Relaxed structures from a DFT study of Fe on Zn's site at the Se core of the 30° Shockley partial in ZnSe (F-43m)

They can include metastable forms and reference structures, such as a clean host or a free molecule. Learned potentials proposed many of the starting structures, and made any amorphous part.

The defect in the dipole's cell (FeSe288Zn287, net moment 4 μB), relaxed in r2SCAN:
576
Lattice="21.4935 -19.6491 0.9503 20.2659 19.6491 -1.1305 0 0 16.0278" pbc="T T T"
Se 11.005 9.367 -0.544
Zn 27.238 10.261 -0.518
Se 27.238 12.686 -0.477
Se 15.681 6.1 -0.386
Se 22.662 6.132 -0.35
Zn 24.953 6.977 -0.411
Se 17.983 9.378 -0.379
Se 24.936 9.414 -0.427
Zn 13.327 10.171 -0.443
Zn 20.297 10.205 -0.375
Se 13.354 12.65 -0.437
Se 20.311 12.658 -0.352
Zn 15.685 13.455 -0.364
Zn 22.628 13.496 -0.382
Zn 22.719 3.687 -0.269
Zn 17.991 6.918 -0.349
Se 22.661 15.943 -0.311
Zn 18.074 16.755 -0.267
Se 25.248 -0.423 -0.07
Zn 20.61 0.406 -0.086
Zn 27.49 0.466 -0.093
Zn 13.676 0.343 -0.023
Se 16.167 -3.695 0.15
Zn 18.45 -2.867 0.085
Zn 25.426 -2.882 0.12
Se 30.204 -3.63 0.231
Se 13.924 -6.979 0.337
Zn 30.186 -6.136 0.322
Zn 11.581 -2.867 0.342
Zn 9.293 -6.148 0.55
Se 9.288 -3.74 0.631
Zn 32.555 -2.92 0.573
Se 37.23 -3.727 0.661
Zn 4.72 -2.858 0.76
Se 39.685 -0.432 0.809
Se 4.785 -0.411 0.87
Se 32.767 -0.421 0.856
Zn 37.41 0.411 0.858
Zn 2.527 0.429 0.955
Fe 9.602 0.212 1.093
Se 37.578 2.859 1.059
Zn 5.119 3.673 1.19
Zn 33.081 3.795 1.204
Se 9.838 2.735 1.341
Se 33.065 6.208 1.274
Zn 30.742 0.669 1.403
Zn 7.52 6.887 1.38
Se 30.752 3.034 1.453
Se 12.166 6.047 1.525
Zn 28.41 7.033 1.461
Se 28.407 9.454 1.474
Zn 26.084 13.509 1.54
Zn 12.168 3.539 1.578
Se 26.13 6.161 1.589
Zn 14.479 6.88 1.605
Se 14.492 9.359 1.568
Se 21.464 9.393 1.626
Zn 16.811 10.178 1.621
Zn 23.77 10.229 1.583
Se 16.838 12.645 1.64
Se 23.772 12.669 1.612
Se 16.948 2.846 1.715
Se 23.897 2.858 1.743
Zn 19.242 3.666 1.74
Zn 26.158 3.727 1.662
Se 19.182 6.12 1.661
Zn 21.483 6.945 1.652
Zn 19.161 13.472 1.657
Se 19.209 15.93 1.728
Zn 21.538 16.775 1.706
Se 21.789 -0.419 1.934
Se 28.709 -0.409 1.936
Zn 17.151 0.397 1.917
Zn 24.064 0.415 1.916
Se 14.892 -0.435 1.981
Se 24.245 -16.767 2.105
Zn 19.637 -15.947 2.134
Se 19.633 -3.684 2.097
Se 26.64 -3.675 2.145
Zn 14.984 -2.873 2.147
Zn 21.929 -2.87 2.083
Se 19.7 -13.496 2.207
Se 26.658 -13.506 2.217
Zn 22.024 -12.673 2.187
Se 22.041 -10.215 2.208
Zn 17.415 -9.391 2.25
Zn 24.362 -9.408 2.222
Se 17.387 -6.951 2.231
Se 24.355 -6.944 2.189
Zn 26.674 -6.151 2.233
Zn 19.69 -6.132 2.179
Zn 28.961 -2.898 2.19
Zn 15.123 -12.645 2.294
Se 29.018 -10.268 2.307
Se 15.105 -10.217 2.333
Se 31.353 -6.96 2.344
Zn 12.757 -6.155 2.347
Se 12.725 -3.743 2.32
Zn 31.337 -9.454 2.394
Zn 10.459 -9.387 2.487
Se 10.447 -6.968 2.539
Zn 33.688 -6.189 2.511
Se 33.734 -3.705 2.579
Zn 8.133 -2.837 2.632
Se 5.825 -3.714 2.745
Zn 36.088 -2.909 2.668
Se 36.232 -0.441 2.848
Zn 40.854 0.416 2.823
Se 8.19 -0.471 2.925
Zn 5.993 0.383 2.87
Zn 33.99 0.459 2.881
Se 1.373 -0.415 2.954
Zn 36.475 3.713 3.075
Se 6.267 2.847 3.19
Se 34.148 2.885 3.185
Zn 8.681 3.496 3.348
Zn 31.91 7.028 3.296
Se 8.672 6.028 3.388
Zn 29.553 3.83 3.472
Se 29.589 6.236 3.451
Zn 10.987 6.869 3.505
Se 11.003 9.364 3.461
Zn 27.239 10.265 3.49
Se 27.239 12.692 3.53
Se 13.432 2.799 3.623
Se 15.686 6.102 3.62
Zn 24.954 6.979 3.597
Se 17.987 9.381 3.627
Se 24.938 9.416 3.58
Zn 13.326 10.171 3.562
Zn 20.3 10.207 3.632
Se 13.354 12.65 3.569
Zn 15.685 13.455 3.643
Zn 22.631 13.5 3.625
Se 27.334 2.891 3.671
Zn 15.725 3.634 3.695
Zn 22.72 3.688 3.738
Se 22.663 6.134 3.657
Zn 17.995 6.92 3.657
Se 20.314 12.661 3.655
Se 22.667 15.948 3.698
Zn 18.075 16.755 3.74
Se 11.416 -0.5 3.818
Se 20.436 2.854 3.759
Se 18.332 -0.419 3.938
Se 25.249 -0.423 3.938
Zn 20.608 0.407 3.923
Zn 27.491 0.467 3.914
Zn 13.636 0.324 3.963
Se 20.765 -16.779 4.128
Zn 23.101 -15.949 4.11
Se 23.122 -3.682 4.1
Zn 18.45 -2.866 4.093
Zn 25.428 -2.882 4.127
Se 23.17 -13.489 4.186
Zn 18.565 -12.666 4.219
Zn 25.504 -12.684 4.212
Se 18.568 -10.22 4.247
Se 25.527 -10.215 4.229
Zn 20.883 -9.4 4.213
Se 20.864 -6.948 4.185
Se 27.864 -6.944 4.249
Zn 16.216 -6.129 4.237
Zn 23.174 -6.141 4.184
Se 16.164 -3.691 4.16
Se 30.204 -3.629 4.237
Se 16.246 -13.497 4.285
Zn 13.945 -9.396 4.347
Zn 27.859 -9.427 4.291
Se 13.922 -6.97 4.346
Zn 30.187 -6.135 4.328
Zn 11.558 -2.835 4.322
Se 11.627 -10.2 4.474
Zn 9.289 -6.125 4.56
Se 9.269 -3.714 4.627
Zn 32.556 -2.919 4.58
Se 37.231 -3.726 4.668
Zn 4.727 -2.849 4.766
Se 39.688 -0.431 4.816
Se 4.804 -0.4 4.892
Se 32.768 -0.421 4.863
Zn 37.412 0.41 4.865
Zn 2.539 0.428 4.969
Se 37.579 2.858 5.066
Zn 5.109 3.685 5.173
Zn 33.081 3.795 5.21
Se 33.065 6.209 5.28
Zn 30.742 0.67 5.41
Se 9.895 2.769 5.419
Zn 7.512 6.909 5.354
Se 30.752 3.035 5.46
Se 12.182 6.086 5.533
Zn 28.411 7.037 5.468
Se 28.408 9.458 5.481
Zn 26.095 13.524 5.545
Zn 12.207 3.601 5.577
Se 26.131 6.163 5.596
Zn 14.498 6.898 5.61
Se 14.499 9.372 5.575
Se 21.468 9.399 5.634
Zn 16.818 10.186 5.627
Zn 23.775 10.237 5.59
Se 16.842 12.651 5.647
Se 23.782 12.68 5.619
Zn 10.249 0.28 5.738
Se 16.949 2.849 5.723
Zn 19.244 3.668 5.748
Zn 26.158 3.729 5.669
Se 19.184 6.122 5.669
Zn 21.486 6.949 5.659
Zn 19.165 13.476 5.664
Se 19.212 15.933 5.735
Zn 21.54 16.778 5.713
Se 23.898 2.86 5.751
Se 21.789 -0.419 5.941
Se 28.71 -0.408 5.943
Zn 17.14 0.399 5.92
Zn 24.065 0.416 5.923
Se 14.872 -0.429 5.979
Se 24.243 -16.765 6.11
Zn 19.639 -15.947 6.139
Se 19.634 -3.684 6.104
Zn 21.93 -2.87 6.09
Se 19.701 -13.497 6.214
Se 26.654 -13.496 6.216
Zn 22.025 -12.673 6.192
Se 22.042 -10.216 6.215
Zn 24.364 -9.408 6.228
Se 17.389 -6.951 6.237
Se 24.356 -6.943 6.195
Zn 26.675 -6.15 6.239
Zn 19.692 -6.132 6.186
Se 26.641 -3.674 6.152
Zn 14.982 -2.868 6.158
Zn 28.962 -2.897 6.197
Zn 15.124 -12.645 6.301
Se 29.016 -10.254 6.304
Se 15.107 -10.216 6.338
Zn 17.417 -9.391 6.256
Se 12.711 -3.72 6.308
Zn 31.34 -9.451 6.399
Se 31.354 -6.957 6.351
Zn 12.754 -6.14 6.353
Zn 10.46 -9.381 6.493
Se 10.446 -6.96 6.543
Zn 33.69 -6.188 6.518
Se 33.735 -3.704 6.586
Zn 36.089 -2.909 6.675
Zn 8.166 -2.843 6.661
Se 5.846 -3.69 6.754
Zn 40.855 0.417 6.83
Se 8.216 -0.424 6.939
Se 36.233 -0.44 6.855
Zn 5.983 0.453 6.881
Zn 33.991 0.46 6.888
Se 1.374 -0.412 6.963
Zn 36.476 3.712 7.082
Se 6.268 2.894 7.186
Se 34.149 2.885 7.192
Zn 8.665 3.629 7.34
Zn 31.91 7.029 7.301
Se 8.662 6.11 7.383
Zn 29.553 3.831 7.479
Se 29.59 6.237 7.458
Zn 10.999 6.886 7.52
Se 11.007 9.377 7.471
Zn 27.241 10.27 7.497
Se 27.241 12.698 7.537
Se 13.444 2.83 7.632
Se 15.69 6.112 7.63
Zn 24.955 6.981 7.603
Se 17.989 9.385 7.635
Se 24.94 9.42 7.587
Zn 13.331 10.177 7.572
Zn 20.303 10.211 7.639
Se 13.357 12.655 7.577
Zn 22.636 13.504 7.632
Se 27.334 2.891 7.678
Zn 15.746 3.649 7.71
Zn 22.72 3.689 7.745
Se 22.664 6.135 7.664
Zn 18 6.926 7.666
Se 20.318 12.665 7.662
Zn 15.688 13.458 7.651
Se 22.674 15.953 7.704
Zn 18.077 16.756 7.747
Se 20.437 2.855 7.766
Se 11.461 -0.464 7.898
Se 18.327 -0.419 7.939
Se 25.25 -0.423 7.944
Zn 20.605 0.408 7.927
Zn 27.491 0.467 7.921
Zn 13.704 0.39 7.984
Se 20.765 -16.778 8.135
Zn 23.101 -15.946 8.116
Se 23.123 -3.682 8.107
Zn 18.45 -2.865 8.097
Zn 25.429 -2.882 8.134
Se 23.171 -13.488 8.193
Zn 18.566 -12.667 8.226
Zn 25.505 -12.682 8.218
Se 25.528 -10.214 8.236
Zn 20.884 -9.401 8.22
Se 20.865 -6.948 8.192
Zn 16.218 -6.13 8.241
Zn 23.175 -6.141 8.191
Se 16.164 -3.692 8.162
Se 30.205 -3.628 8.244
Se 16.247 -13.497 8.291
Se 18.57 -10.22 8.254
Zn 13.946 -9.395 8.349
Zn 27.859 -9.426 8.297
Se 13.922 -6.969 8.343
Se 27.864 -6.942 8.256
Zn 30.188 -6.134 8.334
Zn 11.558 -2.86 8.324
Se 11.627 -10.199 8.479
Zn 9.294 -6.132 8.569
Zn 32.556 -2.919 8.587
Se 9.275 -3.711 8.65
Se 37.232 -3.724 8.675
Zn 4.732 -2.843 8.774
Se 39.689 -0.431 8.824
Se 4.82 -0.391 8.891
Se 32.767 -0.421 8.869
Zn 37.412 0.411 8.872
Zn 2.545 0.43 8.974
Zn 9.46 0.32 9.065
Se 37.58 2.859 9.073
Zn 5.104 3.691 9.189
Zn 33.081 3.795 9.217
Se 33.066 6.209 9.285
Zn 30.742 0.67 9.416
Se 9.809 2.793 9.364
Zn 7.504 6.925 9.378
Se 30.752 3.034 9.466
Se 12.164 6.049 9.541
Zn 28.411 7.036 9.474
Se 28.408 9.458 9.487
Zn 12.175 3.543 9.592
Se 26.131 6.163 9.603
Zn 14.48 6.882 9.621
Se 14.493 9.36 9.583
Se 21.468 9.399 9.641
Zn 16.813 10.18 9.635
Zn 23.775 10.236 9.598
Se 23.781 12.679 9.627
Zn 26.093 13.523 9.555
Se 16.952 2.847 9.735
Zn 26.158 3.729 9.676
Se 19.184 6.122 9.677
Zn 21.486 6.949 9.666
Se 16.84 12.646 9.654
Zn 19.164 13.474 9.671
Se 19.213 15.932 9.742
Zn 21.542 16.778 9.721
Se 23.898 2.859 9.757
Zn 19.246 3.668 9.757
Se 21.789 -0.42 9.944
Zn 17.141 0.395 9.927
Zn 24.064 0.416 9.929
Se 14.874 -0.425 9.995
Se 28.709 -0.408 9.95
Se 24.242 -16.763 10.116
Zn 19.64 -15.947 10.147
Se 19.633 -3.684 10.109
Zn 21.929 -2.871 10.096
Se 19.702 -13.496 10.222
Se 26.652 -13.492 10.226
Zn 22.026 -12.673 10.2
Se 22.043 -10.216 10.223
Zn 24.364 -9.408 10.237
Se 17.388 -6.951 10.242
Se 24.356 -6.944 10.203
Zn 26.675 -6.151 10.247
Zn 19.691 -6.133 10.192
Se 26.641 -3.675 10.159
Zn 14.976 -2.869 10.156
Zn 28.962 -2.897 10.204
Zn 15.124 -12.645 10.306
Se 15.107 -10.217 10.341
Se 29.014 -10.241 10.316
Zn 17.417 -9.391 10.262
Se 12.711 -3.724 10.315
Zn 31.34 -9.446 10.409
Se 31.354 -6.954 10.359
Zn 12.759 -6.138 10.351
Zn 10.461 -9.384 10.498
Se 10.451 -6.963 10.549
Zn 33.69 -6.186 10.526
Se 33.734 -3.703 10.593
Zn 36.088 -2.908 10.682
Zn 8.165 -2.844 10.693
Se 5.845 -3.692 10.762
Zn 40.859 0.416 10.836
Se 36.231 -0.44 10.86
Zn 5.97 0.42 10.919
Zn 33.989 0.46 10.895
Se 1.381 -0.412 10.968
Se 8.207 -0.429 10.981
Zn 36.476 3.714 11.089
Se 6.245 2.875 11.198
Se 34.149 2.886 11.199
Zn 8.632 3.603 11.349
Zn 31.91 7.026 11.307
Se 8.656 6.094 11.39
Zn 29.552 3.829 11.485
Se 29.589 6.235 11.464
Zn 10.993 6.876 11.526
Se 11.004 9.369 11.476
Zn 27.239 10.264 11.504
Se 27.238 12.691 11.544
Se 13.427 2.797 11.636
Se 15.682 6.101 11.636
Zn 24.954 6.979 11.611
Se 17.985 9.38 11.642
Se 24.938 9.417 11.594
Zn 13.328 10.172 11.578
Zn 20.299 10.207 11.646
Se 13.355 12.651 11.583
Zn 22.632 13.5 11.641
Se 27.333 2.89 11.684
Zn 15.724 3.634 11.713
Se 22.663 6.134 11.672
Zn 17.992 6.919 11.672
Se 20.315 12.661 11.669
Zn 15.685 13.455 11.657
Se 22.669 15.948 11.712
Se 11.467 -0.549 11.822
Se 20.438 2.854 11.774
Zn 22.721 3.688 11.753
Zn 18.074 16.755 11.752
Se 18.332 -0.42 11.944
Zn 20.609 0.406 11.933
Zn 27.49 0.466 11.928
Se 25.249 -0.424 11.951
Zn 13.648 0.339 12.019
Se 20.766 -16.779 12.143
Zn 23.102 -15.948 12.126
Se 23.122 -3.683 12.114
Zn 18.447 -2.867 12.103
Zn 25.428 -2.883 12.141
Se 23.17 -13.489 12.201
Zn 18.565 -12.666 12.233
Zn 25.504 -12.683 12.231
Se 25.528 -10.214 12.246
Zn 20.883 -9.401 12.227
Se 20.864 -6.948 12.199
Zn 16.216 -6.129 12.247
Zn 23.174 -6.142 12.199
Se 16.162 -3.692 12.164
Se 16.246 -13.496 12.298
Se 18.568 -10.22 12.261
Zn 27.857 -9.422 12.311
Se 13.923 -6.975 12.344
Se 27.864 -6.94 12.266
Zn 30.187 -6.133 12.343
Se 30.204 -3.627 12.252
Zn 13.946 -9.4 12.353
Zn 11.581 -2.855 12.383
Se 11.627 -10.203 12.484
Zn 9.292 -6.143 12.576
Zn 32.556 -2.918 12.595
Se 9.286 -3.73 12.66
Se 37.23 -3.726 12.681
Zn 4.729 -2.853 12.788
Se 39.685 -0.431 12.826
Se 4.808 -0.403 12.92
Se 32.767 -0.42 12.876
Zn 37.41 0.412 12.877
Zn 2.54 0.428 12.989
Zn 9.636 0.308 13.097
Se 37.579 2.859 13.08
Zn 5.104 3.683 13.21
Zn 33.08 3.795 13.224
Se 33.065 6.208 13.293
Zn 30.741 0.669 13.423
Se 9.821 2.794 13.362
Zn 7.507 6.914 13.391
Se 30.752 3.034 13.473
Se 12.165 6.052 13.547
Zn 28.41 7.032 13.481
Se 28.407 9.452 13.493
Zn 12.178 3.548 13.593
Se 26.13 6.16 13.61
Zn 14.48 6.881 13.627
Se 14.492 9.359 13.589
Se 21.466 9.396 13.647
Zn 16.811 10.178 13.642
Zn 23.772 10.234 13.605
Se 23.779 12.676 13.634
Zn 26.093 13.519 13.563
Se 16.947 2.845 13.737
Zn 26.158 3.726 13.683
Se 19.181 6.121 13.682
Zn 21.483 6.947 13.673
Se 16.837 12.644 13.66
Zn 19.16 13.472 13.677
Se 19.207 15.929 13.748
Zn 21.534 16.774 13.726
Se 23.898 2.858 13.764
Zn 19.241 3.667 13.762
Zn 17.153 0.395 13.933
Zn 24.064 0.414 13.936
Se 14.896 -0.436 14.001
Se 21.788 -0.42 13.952
Se 28.708 -0.409 13.957
Se 24.24 -16.766 14.127
Se 19.631 -3.684 14.115
Zn 21.928 -2.871 14.103
Zn 19.639 -15.947 14.155
Se 19.701 -13.496 14.229
Se 26.653 -13.498 14.237
Zn 22.026 -12.673 14.209
Se 22.042 -10.216 14.231
Zn 24.364 -9.409 14.246
Se 17.386 -6.951 14.249
Se 24.356 -6.945 14.211
Zn 19.689 -6.132 14.199
Se 26.64 -3.676 14.167
Zn 14.983 -2.875 14.169
Zn 28.961 -2.897 14.212
Zn 15.123 -12.645 14.313
Se 15.105 -10.216 14.349
Se 29.015 -10.25 14.325
Zn 17.415 -9.391 14.269
Zn 26.675 -6.152 14.258
Se 12.731 -3.76 14.339
Zn 31.339 -9.451 14.416
Se 31.354 -6.958 14.366
Zn 12.764 -6.168 14.363
Zn 10.46 -9.394 14.505
Zn 33.689 -6.188 14.532
Se 10.451 -6.976 14.554
Se 33.734 -3.704 14.6
Zn 36.088 -2.909 14.689
Zn 8.172 -2.849 14.689
Se 5.848 -3.699 14.771
Zn 40.846 0.417 14.841
Se 36.232 -0.44 14.868
Zn 6.01 0.409 14.929
Zn 33.99 0.46 14.902
Se 1.362 -0.416 14.971
Se 8.253 -0.437 14.952
Zn 36.475 3.714 15.096
Se 6.262 2.866 15.208
Se 34.148 2.886 15.206
Zn 31.909 7.025 15.316
Zn 8.659 3.578 15.376
Se 8.662 6.079 15.4
Zn 29.552 3.828 15.493
Se 29.589 6.234 15.472
Zn 10.993 6.873 15.533
Se 13.426 2.8 15.643
Se 27.333 2.89 15.692
Zn 15.722 3.633 15.718
Se 11.499 -0.552 15.834
Se 20.436 2.853 15.779
Se 18.334 -0.42 15.956
Zn 23.102 -15.948 16.137
Se 23.12 -3.682 16.121
Se 20.764 -16.779 16.15
Se 23.171 -13.489 16.209
Zn 18.564 -12.666 16.24
Zn 25.508 -12.687 16.242
Zn 20.881 -9.4 16.234
Se 20.862 -6.947 16.206
Zn 23.172 -6.141 16.205
Se 16.245 -13.495 16.305
Se 18.567 -10.219 16.268
Se 25.528 -10.218 16.254
Zn 27.861 -9.434 16.323
Se 27.864 -6.948 16.274
Zn 16.216 -6.132 16.257
Zn 13.946 -9.403 16.367
Se 11.626 -10.203 16.495
